- MgLiAgTiSe4 (I-4): SOGGA incompressibility 43 GPa
- LuCuGa (P6$_3$/mmc): PET-OMAD-S (machine-learned potential) incompressibility 84 GPa
- Rb$_2$PbCd$_2$Se$_4$ (C2/m): PBEsol incompressibility 25 GPa
- HfLi$_3$CuZn (R3m): PET-OMat-S (machine-learned potential) incompressibility 56 GPa
- B$_7$N$_4$As$_3$ (I$\bar{4}$m2): PBEsol incompressibility 230 GPa
- TiHfSb (I4/mmm): PET-MAD-S 1.6 (machine-learned potential) incompressibility 95 GPa
- NaLiSe (F$\bar{4}$3m): PET-OMat-S (machine-learned potential) incompressibility 27 GPa
- ordered Hf$_{0.75}$Ti$_{0.25}$C (Pm$\bar{3}$m): PBEsol incompressibility 249 GPa